Computed values

formula & symmetry & case & functional & remark & result \\
\hline
Al(CH3)3 adsorbed on Al/Co-terminated CoAl(110) precovered with 6.6 Cl per nm² & - & 0.91 nm² cell & rev-vdW-DF2 & - & largest Al-C bond length inside the adsorbate 1.98 Å \\
GaSb & No. 216 & (111)[1$\bar{1}$0] shear loading, all other σ$_{ij}$ = 0 & r2SCAN & - & ΔV/V$_{0}$ at shear strain γ = 1.4% 0.0 %; ΔV/V$_{0}$ at shear strain γ = 3.5% 0.0 %; ΔV/V$_{0}$ at shear strain γ = 7% 0.0 %; ΔV/V$_{0}$ at shear strain γ = 10.5% -0.1 %; ΔV/V$_{0}$ at shear strain γ = 14% -0.2 %; ΔV/V$_{0}$ at shear strain γ = 17.5% -0.3 % \\
amorphous InGaZnO4 of low density (5.24 g/cm³) & - & O vacancy with one H 2.5 Å away (charge 0; as H on metal; the missing O was bonded to 1 In, 1 Ga and 1 Zn; the metals nearest to the vacant site are In at 2.0 Å, Zn at 2.2 Å, In at 2.6 Å, Ga at 3.1 Å and Zn at 3.1 Å) & HSE06 on r2SCAN geometries & not checked against measurements; a learned potential made the glass; this form is never the stable one in HSE06 & rms EPR linewidth ΔB$_{rms}$ (whole pattern, In, Ga and H hyperfine structure) 440.4 mT; second-moment width √M$_{2}$ of the full In, Ga and H ESR hyperfine envelope omitting the nucleus with the largest share of M$_{2}$ 6.8 mT; spin participation ratio (as a fraction of a cell of about 170 atoms) 0.026 \\
amorphous In-Ga oxide (In:Ga = 1:2) & - & In atom (bonded to 5 O at 2.07 to 2.21 Å), defect-free, quenched sample 8 & r2SCAN & such values missed their lab check, which had only other elements; a learned potential made the glass; the sign means little, as η is near 1 & nuclear quadrupole interaction constant C_Q(¹¹⁵In) -187 MHz; electric-field-gradient (EFG) asymmetry η 0.95 \\
β-Si$_{3}$N$_{4}$(10$\bar{1}$0) covered with NH$_{2}$ (4.5 nm⁻²) and NH (4.5 nm⁻²) & - & band of the scissor of NH2 bonded to Si (4 modes per cell) at the reacting site after the step N-H* + HfCl4 → N-HfCl3* + HCl, in-plane cell area of 1.3 nm² & r2SCAN+rVV10 & such values missed their lab check in r2SCAN+rVV10; the product may have lower forms & lowest harmonic normal-mode frequency within the band 1558 cm-1; harmonic wavenumber of the highest mode in the band 1582 cm-1; ν̃_harm (E ⊥ surface) 1580 cm-1; IR frequency in the harmonic approximation, with the E-field along the surface 1571 cm-1 \\
hydrolysis of the Sc–O bond in the Sc$_{2}$O$_{3}$ cluster model Sc(OH)$_{2}$(H$_{2}$O)-OSc(OH)$_{2}$(H$_{2}$O) by H2O in aqueous solution & - & +3 explicit H2O, pure H2O, hydrolysis & r2SCAN-D4/SMD//B3LYP-D4 & this method missed its lab check; the change with temperature is unreliable; the metal has fewer neighbors than in many solids, so may react far more easily than its film; the metal may hold too few waters; ωB97M-V's barriers on metals are below measured ones; forms with a further bridge, which can be much lower, were left out & log10(k$_{Eyring}$/s⁻¹) per bond at 80 °C in pure water 8.2; log10(k$_{Eyring}$/s⁻¹) per bond at 160 °C in pure water 8.9 \\
gaseous TaCl4(hfac)⁻ & - & doublet, anion of: tetrachloro(hexafluoroacetylacetonato)tantalum & ωB97X-D3(BJ) & - & highest Hirshfeld spin population among the chlorine atoms 0.02; Hirshfeld α−β spin population on the hexafluoroacetylacetonato ligand 0.84 \\
amorphous indium gallium zinc oxide with an atomic ratio of In:Ga:Zn = 3:1:1 & - & In atom (bonded to 5 O; 2.85 Å from the defect) at interstitial H (charge -1; as a hydroxyl; nearest metals In at 2.6 Å, Zn at 2.8 Å, In at 2.8 Å, In at 2.9 Å and In at 3.0 Å) & r2SCAN & not checked against measurements; a learned potential made the glass; it may ionize in a larger cell; metals trap two of the electrons, and in HSE06 such forms are almost never as stable as charge +1; includes a lasting rearrangement of the glass; without the cell's charged background, about 0.2 eV higher per unit of positive charge; with the core hole its sign may differ & initial-state contribution to the In 1s binding energy shift from the average over In atoms in the defect-free film -0.29 eV; defect-induced initial-state shift in the In 1s binding energy of the same atom 0.15 eV \\